* Dy2PdPt3In2 in R3m: PBE bulk modulus B0 119 GPa
* BaSiH2 in Pnma: r2SCAN mass density 3.74 g/cm3, energy above the lowest-energy combination of other phases 58 meV atom⁻¹, cohesive energy (E_coh) 3.26 eV atom⁻¹